Calculated properties

compound, symmetry, method, heat of formation [eV atom⁻¹], observed
tetragonal GaSe, "I4/mcm, #140", r2SCAN, -0.5, GaSe (phase not stated): formation enthalpy -38 kcal/mol (298 K)